First-principles data

formula  symmetry  method  remark  result
MgInGaSe4  I-4  r²SCAN+rVV10 and r²SCAN  signs depend on the cell's orientation  piezoelectric constant e14 0.16 C/m²; piezoelectric constant e15 0.02 C/m²; piezoelectric constant e31 -0.02 C/m²; piezoelectric constant e36 0.23 C/m²
MgV5O10  P1, No. 1  r²SCAN+U and HSE06  signs depend on the cell's orientation  piezoelectric constant e31 -0.31 C/m²; piezoelectric constant e32 -0.44 C/m²; piezoelectric constant e33 -0.57 C/m²; piezoelectric constant e34 -0.08 C/m²; piezoelectric constant e35 0.22 C/m²; piezoelectric constant e36 0.27 C/m²
BaCu2(TeO3)2Cl2  P21  r²SCAN and HSE06  signs depend on the cell's orientation  piezoelectric constant e14 -0.01 C/m²; piezoelectric constant e16 0.08 C/m²; piezoelectric constant e21 0.13 C/m²; piezoelectric constant e22 0.07 C/m²; piezoelectric constant e23 0.09 C/m²; piezoelectric constant e25 0.01 C/m²
YAgMgF6  P42nm, No. 102  r²SCAN  signs depend on the cell's orientation  piezoelectric constant e15 -0.04 C/m²; piezoelectric constant e31 -0.06 C/m²; piezoelectric constant e33 0.13 C/m²
BiGa2Al(BO3)4  C2, No. 5  r²SCAN  signs depend on the cell's orientation  piezoelectric constant e34 -0.45 C/m²; piezoelectric constant e36 0.11 C/m²
rubidium triborate (RbB3O5)  P212121, No. 19  r²SCAN  signs depend on the cell's orientation  piezoelectric constant e14 0.33 C/m²; piezoelectric constant e25 0.05 C/m²; piezoelectric constant e36 0.05 C/m²
MnHfTiO6  P42nm  r²SCAN+U and HSE06  signs depend on the cell's orientation  piezoelectric constant e15 -0.10 C/m²; piezoelectric constant e31 -0.06 C/m²; piezoelectric constant e33 -0.22 C/m²
CoGaTeO6  P42nm, No. 102  r²SCAN+U  signs depend on the cell's orientation  piezoelectric constant e15 -0.17 C/m²; piezoelectric constant e31 -0.10 C/m²; piezoelectric constant e33 0.09 C/m²
Ti3GeO8  C222, No. 21  r²SCAN  signs depend on the cell's orientation  piezoelectric constant e14 0.01 C/m²; piezoelectric constant e25 0.60 C/m²; piezoelectric constant e36 0.18 C/m²
SrAg2SiS4  I222, No. 23  r²SCAN  signs depend on the cell's orientation  piezoelectric constant e14 -0.16 C/m²; piezoelectric constant e25 -0.01 C/m²; piezoelectric constant e36 -0.12 C/m²
MnFe3Te4  Cm, No. 8  r²SCAN+U and HSE06  signs depend on the cell's orientation  piezoelectric constant e31 0.11 C/m²; piezoelectric constant e32 -0.05 C/m²; piezoelectric constant e33 0.00 C/m²; piezoelectric constant e35 -0.03 C/m²
La6Al2GeS14  P3, No. 143  r²SCAN  signs depend on the cell's orientation  piezoelectric constant e11 -0.04 C/m²; piezoelectric constant e14 -0.03 C/m²; piezoelectric constant e15 -0.16 C/m²; piezoelectric constant e22 -0.03 C/m²; piezoelectric constant e31 -0.42 C/m²; piezoelectric constant e33 0.47 C/m²
InGaAsP  R3m  r²SCAN+rVV10 and r²SCAN  signs depend on the cell's orientation  piezoelectric constant e15 0.07 C/m²; piezoelectric constant e22 0.14 C/m²; piezoelectric constant e31 0.07 C/m²; piezoelectric constant e33 -0.14 C/m²
SrVTeO6  P312, No. 149  r²SCAN and HSE06  signs depend on the cell's orientation  piezoelectric constant e14 0.06 C/m²; piezoelectric constant e22 0.18 C/m²
La3MgAlSe7  P63, No. 173  r²SCAN+rVV10 and r²SCAN  signs depend on the cell's orientation  piezoelectric constant e14 -0.04 C/m²; piezoelectric constant e15 0.11 C/m²; piezoelectric constant e31 0.23 C/m²; piezoelectric constant e33 -1.48 C/m²
Mg2FeRuO6  R3, No. 146  r²SCAN+U and HSE06  signs depend on the cell's orientation  piezoelectric constant e11 -0.15 C/m²; piezoelectric constant e14 -0.02 C/m²; piezoelectric constant e15 1.09 C/m²; piezoelectric constant e22 0.43 C/m²; piezoelectric constant e31 0.23 C/m²; piezoelectric constant e33 1.23 C/m²
zirconium pentatelluride (ZrTe5)  Cm, No. 8  r²SCAN+rVV10 and r²SCAN  signs depend on the cell's orientation  piezoelectric constant e11 -0.25 C/m²; piezoelectric constant e12 -0.44 C/m²; piezoelectric constant e13 -0.32 C/m²; piezoelectric constant e15 -0.25 C/m²; piezoelectric constant e24 -0.48 C/m²; piezoelectric constant e26 -2.82 C/m²
ordered Cd0.2Zn0.8Se  R3m, No. 160  r²SCAN  signs depend on the cell's orientation  piezoelectric constant e15 -0.04 C/m²; piezoelectric constant e22 -0.02 C/m²; piezoelectric constant e31 -0.02 C/m²; piezoelectric constant e33 0.03 C/m²
BiTiSbO6  P312, No. 149  r²SCAN  signs depend on the cell's orientation  piezoelectric constant e14 -0.64 C/m²; piezoelectric constant e22 0.37 C/m²
Zn4OS3  P-43m, No. 215  r²SCAN  signs depend on the cell's orientation  piezoelectric constant e14 -0.27 C/m²
CuAl2CrTi2S8  Cm, No. 8  r²SCAN+U and HSE06  signs depend on the cell's orientation  piezoelectric constant e11 0.16 C/m²; piezoelectric constant e12 -0.05 C/m²; piezoelectric constant e13 0.00 C/m²; piezoelectric constant e15 0.09 C/m²; piezoelectric constant e24 0.01 C/m²; piezoelectric constant e26 -0.21 C/m²
chalcopyrite zinc tin nitride  -  r²SCAN  signs depend on the cell's orientation  piezoelectric constant e14 0.47 C/m²; piezoelectric constant e36 0.53 C/m²
Cd4OS3  Pmn21  r²SCAN  signs depend on the cell's orientation  piezoelectric constant e15 0.27 C/m²; piezoelectric constant e24 0.27 C/m²; piezoelectric constant e31 0.30 C/m²; piezoelectric constant e32 0.32 C/m²; piezoelectric constant e33 -0.65 C/m²
GaAlTe3  Cc, No. 9  r²SCAN+rVV10 and r²SCAN  signs depend on the cell's orientation  piezoelectric constant e11 0.12 C/m²; piezoelectric constant e12 -0.09 C/m²; piezoelectric constant e13 0.02 C/m²; piezoelectric constant e15 0.06 C/m²; piezoelectric constant e24 -0.07 C/m²; piezoelectric constant e26 -0.03 C/m²